Computed values

We ran LDA on InAl3C3 (space group P-6m2) (-1% uniaxial strain along [0001]) and found that its density of states N(E) averaged over approximately E_F ± 0.2 eV is 0.251 states/eV per atom.
When rhombohedral La2WS6 (space group R-3, no. 148) (under 4.5 GPa pressure) is calculated with optB88-vdW (remark: doubtful), the density of states N(E) averaged over approximately E_F ± 0.2 eV is 0.193 states/eV per atom.
We ran LDA on hexagonal Ag2GaBC2 (space group P-6m2, no. 187) and found that its density of states N(E) averaged over approximately E_F ± 0.2 eV is 0.240 states/eV per atom.
We ran PBE on Si7C (space group P-43m) (+1% uniaxial strain along [001]) and found that its density of states N(E) averaged over approximately E_F ± 0.2 eV is 0.048 states/eV per atom, its energy difference ΔE with respect to the unstrained lattice is 0.760 meV per atom and its σ_uniaxial (tensile > 0) is 1.435 GPa.
When rhombohedral Co3In2P2 (space group R-3m, no. 166) is calculated with r²SCAN, the density of states N(E) averaged over approximately E_F ± 0.2 eV is 0.855 states/eV per atom.
We ran AM05 on hexagonal MgCu2HfO4 (space group P-6m2, no. 187) (remark: doubtful) and found that its density of states N(E) averaged over approximately E_F ± 0.2 eV is 0.480 states/eV per atom.
When AuGaO2 (space group P4/mmm) (on the lattice of AuInO2) is calculated with PBE+D3(BJ), the density of states N(E) averaged over approximately E_F ± 0.2 eV is 0.432 states/eV per atom and the average Fermi velocity is 2.578 10⁵ m/s.
When Pd3Zn (space group R-3m) (on the lattice of Cu3Zn) is calculated with MS2, the density of states N(E) averaged over approximately E_F ± 0.2 eV is 0.668 states/eV per atom and the average Fermi velocity is 4.964 10⁵ m/s.
We ran r²SCAN+rVV10 on Sr2TiNbO6 (space group I4/m) (+3% biaxial strain in the (001) plane, other dimensions held) and found that its density of states N(E) averaged over approximately E_F ± 0.2 eV is 0.229 states/eV per atom.
We ran PBEsol on tetragonal BaSrIrO4 (space group I4mm, no. 107) (+2.4% equibiaxial strain in (001), other strain components zero) and found that its density of states N(E) averaged over approximately E_F ± 0.2 eV is 0.592 states/eV per atom, its energy difference ΔE with respect to the unstrained lattice is 17.05 meV per atom and its average in-plane stress (σ_xx + σ_yy)/2 (tensile > 0) is 7.614 GPa.
We ran LDA on RuMoS5 (space group I4mm) and found that its density of states N(E) averaged over approximately E_F ± 0.2 eV is 1.013 states/eV per atom.
When PbZnTe2 (space group R-3m) (on the lattice of CdZnTe2) is calculated with PBE, the density of states N(E) averaged over approximately E_F ± 0.2 eV is 0.212 states/eV per atom and the average Fermi velocity is 6.418 10⁵ m/s.
We ran PBEsol on orthorhombic ordered Ge0.5SiSn0.5C (space group Imm2, no. 44) (+1% strain along the [010] axis, no transverse cell relaxation) and found that its density of states N(E) averaged over approximately E_F ± 0.2 eV is 0.269 states/eV per atom, its energy difference ΔE with respect to the unstrained lattice is 0.718 meV per atom and its σ_uniaxial (tensile > 0) is 1.403 GPa.
We ran WC on cubic LiNiAl2 (space group Fm-3m, no. 225) and found that its density of states N(E) averaged over approximately E_F ± 0.2 eV is 0.247 states/eV per atom and its average Fermi velocity is 9.325 10⁵ m/s.
When tetragonal TaWRu3Co3 (space group P4mm, no. 99) (ε_biax = -0.75% in the (001) plane) is calculated with PBEsol, the density of states N(E) averaged over approximately E_F ± 0.2 eV is 0.861 states/eV per atom, the energy difference ΔE with respect to the unstrained lattice is 1.932 meV per atom and the average in-plane stress (σ_xx + σ_yy)/2 (tensile > 0) is -3.238 GPa.
When a sheet of MoReS4 (on the lattice of MoReSe4) is calculated with PBEsol, the density of states N(E) averaged over approximately E_F ± 0.2 eV is 0.460 states/eV per atom.
We ran WC on monoclinic ordered CrHf0.5Ti0.5N2 (space group P2/m, no. 10) ([100]–[010] shear strain: +3.6%) and found that its density of states N(E) averaged over approximately E_F ± 0.2 eV is 0.256 states/eV per atom, its spin polarization near the Fermi level is -67.52 % and its largest atomic spin magnetic moment is 2.177 μB.
We ran PBEsol on CaAu3 (space group I4/mmm) and found that its density of states N(E) averaged over approximately E_F ± 0.2 eV is 0.359 states/eV per atom and its average Fermi velocity is 8.637 10⁵ m/s.
We ran PBE on monoclinic HfWTi2Si4 (space group Pm, no. 6) (ε_biax = +2% in the (010) plane) and found that its density of states N(E) averaged over approximately E_F ± 0.2 eV is 0.529 states/eV per atom, its energy difference ΔE with respect to the unstrained lattice is 8.650 meV per atom and its average in-plane stress (σ_xx + σ_yy)/2 (tensile > 0) is 4.535 GPa.
We ran LDA on hexagonal Cu6Ir3Pt (space group P-6m2, no. 187) and found that its density of states N(E) averaged over approximately E_F ± 0.2 eV is 0.887 states/eV per atom.
We ran rev-vdW-DF2 on hexagonal TaWS4 (space group P-6m2, no. 187) and found that its density of states N(E) averaged over approximately E_F ± 0.2 eV is 0.394 states/eV per atom.
When a sheet of HfVS4 (uniaxial ΔL/L_0 = +0.8% along the in-plane direction orthogonal to a shortest lattice vector) is calculated with LDA, the density of states N(E) averaged over approximately E_F ± 0.2 eV is 0.542 states/eV per atom, the spin polarization near the Fermi level is 58.04 % and the largest atomic spin magnetic moment is 0.799 μB.
When tetragonal Ti3BC2 (space group I4/mmm, no. 139) (under 16 GPa pressure) is calculated with PBE, the density of states N(E) averaged over approximately E_F ± 0.2 eV is 0.268 states/eV per atom.
We ran PBEsol on FeCo3 (space group Cmmm) (+1.2% biaxial strain in the (001) plane) and found that its density of states N(E) averaged over approximately E_F ± 0.2 eV is 1.004 states/eV per atom, its average Fermi velocity is 3.077 10⁵ m/s, its spin polarization near the Fermi level is -66.99 %, its largest atomic spin magnetic moment is 2.511 μB, its energy difference ΔE with respect to the unstrained lattice is 4.263 meV per atom and its average in-plane stress (σ_xx + σ_yy)/2 (tensile > 0) is 5.117 GPa.
When trigonal Ga4N3As (space group P3m1, no. 156) (+3% strain along the [1-100] axis, no transverse cell relaxation) is calculated with LDA, the density of states N(E) averaged over approximately E_F ± 0.2 eV is 0.110 states/eV per atom, the energy difference ΔE with respect to the unstrained lattice is 7.121 meV per atom and the σ_uniaxial (tensile > 0) is 5.973 GPa.
We ran PBEsol on a sheet of MoVSe4 and found that its density of states N(E) averaged over approximately E_F ± 0.2 eV is 0.638 states/eV per atom.
We ran PBEsol on cubic MnFePd6 (space group Fm-3m, no. 225) (+3% equibiaxial strain in (001), other strain components zero) and found that its density of states N(E) averaged over approximately E_F ± 0.2 eV is 0.783 states/eV per atom, its largest atomic spin magnetic moment is 3.950 μB, its energy difference ΔE with respect to the unstrained lattice is 29.75 meV per atom and its average in-plane stress (σ_xx + σ_yy)/2 (tensile > 0) is 10.38 GPa.
When trigonal NbWSe3Te (space group P3m1, no. 156) is calculated with RPBE, the density of states N(E) averaged over approximately E_F ± 0.2 eV is 0.509 states/eV per atom.
We ran PBEsol on Fe2ZrSi2 (space group I4/mmm) (+2.4% biaxial strain in the (001) plane) and found that its density of states N(E) averaged over approximately E_F ± 0.2 eV is 0.623 states/eV per atom, its energy difference ΔE with respect to the unstrained lattice is 11.65 meV per atom and its average in-plane stress (σ_xx + σ_yy)/2 (tensile > 0) is 6.126 GPa.
When ScV2N2Br (space group P-6m2) is calculated with WC, the density of states N(E) averaged over approximately E_F ± 0.2 eV is 0.691 states/eV per atom.
When cubic Zr3Sn (space group Fm-3m, no. 225) is calculated with PW91, the density of states N(E) averaged over approximately E_F ± 0.2 eV is 1.522 states/eV per atom and the average Fermi velocity is 2.198 10⁵ m/s.
When monoclinic HfCoIr2Si4 (space group Pm, no. 6) (ε_biax = -1.5% in the (001) plane) is calculated with PBE, the density of states N(E) averaged over approximately E_F ± 0.2 eV is 0.368 states/eV per atom.